DFT results

VMo in P4/mmm, no. 123, 3:3 superlattice by DFT (PBEsol) → formation energy from the elements -0.08 eV per atom
TaW2Nb in Immm, no. 71 by hybrid DFT (HSE06) → calculated band-gap energy 0.00 eV
Mo3W in Pm-3n, no. 223 by PET-MAD-S 1.6 (machine-learned potential) → V/N 15.9 Å^3/atom
Mn6InGaC2 in Fm-3m, -1% uniaxial strain along [001] by DFT (PBEsol) → V/N 11.0 Å^3/atom
NaAlPH in P63mc, at 7.5 GPa by hybrid DFT (HSE06) → calculated smallest valence-to-conduction band gap at the same k-point 3.878 eV
RbSnSe2F in P21/m, no. 11 by WC → V/N 26.4 Å^3/atom
LaSi2Al2 in I4/mmm, no. 139 by PET-MAD-S 1.6 (machine-learned potential) (remark: without LO-TO splitting) → highest Γ-point phonon frequency 343 1/cm
SnInAsSe in P3m1 by r2SCAN+D3(BJ) → calculated smallest valence-to-conduction band gap at the same k-point 0.480 eV